Calculated properties

- the reaction CH3C(C)CC(CH)CH3* → CH3C(C)CH* + CH3CC* on Ru(10-11): optB88-vdW//rev-vdW-DF2 (remark: the same calculation in rev-vdW-DF2 missed its lab check) activation barrier from the adsorbed reactant 0.89 eV
- reaction Sc(MeCp)3* → Sc(cyclo[C(CH2)CHCHCHCH])(MeCp)2* + H* on Al/Sc-terminated Al3Sc(111): rev-vdW-DF2 (remark: this method missed its lab check) activation barrier from the adsorbed reactant 1.21 eV, energy of the transition state relative to the gas-phase reactant -0.42 eV
- dissociation of adsorbed SiBr2 into SiBr* and Br* on Si-terminated t-WSi2(112) (tetragonal): RPBE//rev-vdW-DF2 activation barrier from the adsorbed reactant 0.17 eV, energy of the transition state relative to the gas-phase reactant -1.30 eV
- the reaction SiCl2CH3* → CH3* + SiCl2* on Ni/Si-terminated NiSi(111): RPBE//rev-vdW-DF2 activation barrier from the adsorbed reactant 1.09 eV
- dissociation of adsorbed CFO into adsorbed CO and F on Ir(111): optB88-vdW//rev-vdW-DF2 (remark: the same calculation in rev-vdW-DF2 missed its lab check) activation barrier from the adsorbed reactant 0.24 eV
- reaction cyclo[CCHCHCHCHCH]* → CHCHCHCHCHC* on Si-terminated C49-TiSi2(021) (axes a < c < b): RPBE//rev-vdW-DF2 activation barrier from the adsorbed reactant 1.67 eV
- the reaction CC(O)CHC(CF2)O* → CHC(CF2)O* + CCO* on Cu(111): RPBE//rev-vdW-DF2 (remark: a lower path, on which other bonds change too, may exist) activation barrier from the adsorbed reactant 0.84 eV
- dissociation of adsorbed cyclo[CCCH2CHCHCHCH2CH] into cyclo[CCCH2CHCHCCH2CH]* and H* on Rh(211): RPBE//rev-vdW-DF2 activation barrier from the adsorbed reactant 1.37 eV
- elementary step CH3NH2* + * → CH3* + NH2* on Al-terminated Al3Ta(110): optB88-vdW//rev-vdW-DF2 (remark: the same calculation in rev-vdW-DF2 missed its lab check) activation barrier from the adsorbed reactant 1.79 eV, energy of the transition state relative to the gas-phase reactant 0.69 eV
- the reaction Ru(acac)2(CO)* → Ru(acac)(CO)* + acac* on Ru/Si-terminated CsCl-type RuSi(110), acac: acetylacetonate: r2SCAN+rVV10//rev-vdW-DF2 (remark: the same calculation in rev-vdW-DF2 missed its lab check) activation barrier from the adsorbed reactant 0.51 eV
- dissociation of adsorbed CHCHCHCHCCC into adsorbed CCHCHCHCCC and H on Mo(110): r2SCAN+rVV10//rev-vdW-DF2 (remark: the same calculation in rev-vdW-DF2 missed its lab check) activation barrier from the adsorbed reactant 0.44 eV
- the reaction CH4* → CH3* + H* on Al/Co-terminated CoAl(110): r2SCAN+rVV10//rev-vdW-DF2 (remark: the same calculation in rev-vdW-DF2 missed its lab check; the slab's lower magnetic state isn't used) activation barrier from the adsorbed reactant 0.51 eV, energy of the transition state relative to the gas-phase reactant 0.39 eV